{"compound": "SrCa2LaNiFeNb2O12", "space_group": "Cc", "method": "r2SCAN", "shear modulus [GPa]": 80, "Young's modulus [GPa]": 204}
{"compound": "(10-14)-oriented LiGeTe2 surface", "space_group": "R-3m", "method": "r2SCAN+rVV10", "surface energy [J/m2]": 0.34}